DFT results

Calculations on Lu7Zr8N16 (lutetium zirconium nitride) [R-3m] with r2SCAN meta-GGA yield an E_form of -1.93 eV atom⁻¹.

With HSE06+D3, we obtain for CdPtW3Se12 (cadmium platinum tungsten selenide) [P312] an E_form of -0.02 eV atom⁻¹.

Calculations on Co8WO4(SO4)7 [Cmm2] with r2SCAN+U yield an E_form of -1.59 eV atom⁻¹.

With r2SCANh, we obtain for Ag15Pd2Ir15S32 (silver palladium iridium sulfide) [Pm] an E_form of -0.44 eV atom⁻¹.